{"formula": "(101̄0) wurtzite HgTe surface", "case": "thickness t = 15.9 Å", "xc": "PBEsol+D3(BJ)", "conduction band minimum below the vacuum level [eV]": 4.74, "experimental value": "HgTe (F-43m): electron affinity = 5.5 eV"}
{"formula": "BiSb₃SeTe₅", "sg": "Cm", "case": "neutral Sb on the Te site (Sb_Te) (site 3 of 5), 30-atom supercell, elemental reference states", "xc": "r²SCAN+D3(BJ)", "formation energy [eV]": 0.87}
{"formula": "K₂NaNb₃O₉", "sg": "P3m1", "xc": "HSE06", "computed widest gap in the density of states around EF [eV]": 3.719, "computed HOMO-LUMO gap [eV]": 3.719}
{"formula": "Hf₃ZrC₂N₂", "sg": "Pmm2", "case": "neutral vacancy on the Hf sublattice (V_Hf) (site 2 of 3), 32-atom supercell, elemental reference states", "xc": "MACE-MPA-0 (machine-learned potential)", "formation energy [eV]": 5.05}
{"formula": "cubic CaTiO3", "sg": "Pm-3m", "case": "neutral Ca vacancy, 40-atom cell, from the pure elements", "xc": "r2SCAN", "formation energy [eV]": 8.91}
{"formula": "Fe₂PtNi₉", "sg": "P3̄m1", "xc": "PBE", "aggregate shear-wave velocity VS [km/s]": 3.009, "ΘD (elastic) [K]": 443.3}
{"formula": "Ag₅CuSn₆", "sg": "R3̄", "xc": "optB88-vdW", "DOS near EF (about ±0.4 eV) [states/eV per atom]": 0.383}
{"formula": "TiTaSi₂", "sg": "P6̄m2", "xc": "PBEsol", "formation enthalpy [eV atom⁻¹]": -0.46}